DFT results

* zirconium tin sulfide Zr5Sn3S (P6_3/mcm), neutral sulfur vacancy defect (v_S), 36-atom host supercell, chemical potentials taken from the elemental phases: DFT-PBEsol defect formation enthalpy ΔHf 2.87 eV
* RuGaF6 (R-3), neutral F vacancy, 32-atom cell, from the pure elements: DFT-HSE06 (remark: doubtful: it includes the strain energy of another functional's geometry) defect formation enthalpy ΔHf 4.40 eV